Simulation summary

With r2SCAN+D3(BJ)-ATM, we obtain for a neutral Zn vacancy in Y8IrZn2 (space group P-1) (33-atom cell) a density of states N(E) averaged over approximately E_F ± 0.4 eV of 0.832 states/eV per atom. With GGA-PBEsol, we obtain for Co incorporated on the Si sublattice (Co(Si)) in TaSi2 (space group P3212) (1/18 substitution) a density of states N(E) averaged over approximately E_F ± 0.4 eV of 0.387 states/eV per atom, a spin polarization P close to the Fermi level of -5.76 %, a total spin magnetic moment of the cell of 0.461 Bohr magnetons and a maximum local spin moment of 0.388 Bohr magnetons. With WC, we obtain for Mo substituting for Ti (site 5 of 5) in HfTi5NbN7 (space group Imm2) (10% Mo) (remark: doubtful: the cells may differ in a second way, such as a distortion that only some of them made, so their differences needn't come from the stated change) a density of states N(E) averaged over approximately E_F ± 0.4 eV of 0.408 states/eV per atom. With GGA-PBEsol, we obtain for a neutral Mg-site vacancy (V(Mg)) in MgPd4Zn3 (space group P4/mmm) (cell size N_atoms = 32) a density of states N(E) averaged over approximately E_F ± 0.4 eV of 0.227 states/eV per atom. With GGA-PBEsol, we obtain for MnPd6Bi (space group P4/mmm) a density of states N(E) averaged over approximately E_F ± 0.4 eV of 0.674 states/eV per atom, a spin polarization P close to the Fermi level of 10.81 % and a maximum local spin moment of 3.990 Bohr magnetons. With r²SCAN, we obtain for In6Al7 (space group R-3m) (remark: doubtful) a density of states N(E) averaged over approximately E_F ± 0.4 eV of 0.376 states/eV per atom. With r2SCAN+D3(BJ)+SOC, we obtain for a neutral Ru-site vacancy (V(Ru)) in RuIr6Ga (space group P4/mmm) (cell size N_atoms = 32) a density of states N(E) averaged over approximately E_F ± 0.4 eV of 0.797 states/eV per atom. Calculations on Ga substituting for Sn (6-fold site) in YV6Sn6 (space group P6/mmm) (1 in 18) with DFT-LDA yield a density of states N(E) averaged over approximately E_F ± 0.4 eV of 0.694 states/eV per atom.